Calculations on MnSe2O5 (Pbcn, #60) with r²SCAN+U shifted to the HSE06 gap yield a refractive index at long wavelengths of 1.94, an electronic permittivity of 3.75, a refractive index at 589 nm of 1.99, a birefringence at long wavelengths of 0.103, a birefringence at 589 nm of 0.108 and a Abbe number of 25.

With r2SCAN meta-GGA, we obtain for ZrPt2Ag (P4/mmm, #123) a plasma frequency of 4.79 eV, a rms Fermi velocity of 7.45 ×10⁵ m/s, a resistivity times mean free path of 16.5 ×10⁻¹⁶ Ω m², a lowest plasma frequency of 4.01 eV, a highest plasma frequency of 5.14 eV and a resistivity times mean free path along best axis of 14.0 ×10⁻¹⁶ Ω m².

With r2SCAN meta-GGA, we obtain for Ba3AuAl4 (Pmmn, #59) a shear modulus of 9.4 GPa, a Young's modulus of 25.6 GPa, a Poisson ratio of 0.36, a density of 4.67 g/cm³, a hydrostatic bulk modulus of 30.5 GPa and a universal anisotropy index of 23.

Calculations on Sc2Ag2C (R-3m, #166) with r2SCAN meta-GGA yield a field gradient Vzz (C) of 0.95 ×10²¹ V/m² and a field gradient's asymmetry (C) of 0.00.

With r²SCAN+U, we obtain for Mn2FeGaO6 (P1, #1) an elastic constant (C45) of -1.0 GPa, an elastic constant (C46) of -8.6 GPa and an elastic constant (C56) of 9.7 GPa.

With r2SCAN meta-GGA, we obtain for LiVO2Cl2 (P21, #4) a nearest neighbours (V–O) of 1.58 Å, a nearest neighbours (Li–O) of 1.99 Å and a nearest neighbours (V–Cl) of 2.32 Å.

With r2SCAN meta-GGA, we obtain for La10Ga3Sb3 (P-62m, #189) a quadrupole coupling size (Sb) of 99.7 MHz and a highest NQR line (Sb) of 29.4 MHz.

With r²SCAN+rVV10, we obtain for RbEuGeS4 (P21) a volume of 27 Å³ per atom.